GaSb [R-3m], (0001) surface, 14.2 Å film
functional: LDA
density of states within about 0.2 eV of the Fermi energy: 0.637 states/eV per atom

Ta-Ni-Al compound TaNi4Al5 [P4/mmm], (110)-oriented surface, 4.0 Å film
functional: r2SCAN
remark: doubtful
density of states within about 0.2 eV of the Fermi energy: 0.540 states/eV per atom